Calculated properties

Co3FeCa2Si2P2 (space group C2) was studied in MACE-MPA-0 (machine-learned potential), where its formation energy equals -0.75 eV atom⁻¹.

Within LDA, Ni4AuCuSn2 intermetallic (space group Amm2) is found to have a formation energy of -0.15 eV atom⁻¹.

Within PET-MAD-S 1.6 (machine-learned potential), In2MgSe2S2 (space group P1) is found to have a formation energy of -0.98 eV atom⁻¹.

Ti2FeCoAl8 intermetallic (space group I4/mmm) was studied in AM05, where its formation energy equals -0.33 eV atom⁻¹.

BaPdInGa intermetallic (space group R3m) was studied in N12, where its formation energy equals -0.47 eV atom⁻¹.

Within HSE06, Hg2CdZnSeTe3 (space group Pmm2) is found to have a formation energy of -0.45 eV atom⁻¹.

Within SevenNet-l3i5 (machine-learned potential), Hf3Ru2Ir intermetallic (space group P4/mmm) is found to have a formation energy of -0.85 eV atom⁻¹.

Within PBEsol, Y2Sc3N5 (yttrium scandium nitride) (space group R3m) is found to have a formation energy of -1.60 eV atom⁻¹.

LaPdIn2 intermetallic (space group Fm-3m) was studied in MS2 (remark: doubtful: it includes the strain energy of another functional's geometry), where its formation energy equals -0.49 eV atom⁻¹.

Pb4ZnS5 (lead zinc sulfide) (space group I4) was studied in r²SCAN+rVV10+SOC, where its formation energy equals -0.62 eV atom⁻¹.

Within MACE-MPA-0 (machine-learned potential), Cu3Zn intermetallic (space group P-6m2) is found to have a formation energy of -0.02 eV atom⁻¹. In the lab, Cu3Zn (phase not stated) shows a formation enthalpy of -30.1 kJ/mol (298 K).

HfTaN2 (hafnium tantalum nitride) (space group P63/mmc) was studied in PBEsol, where its formation energy equals -1.49 eV atom⁻¹.